Simulation summary

Q: What does r2SCAN give for the lead tin selenide Pb5SnSe6 in P-3m1?
A: The formation energy is -0.63 eV per atom.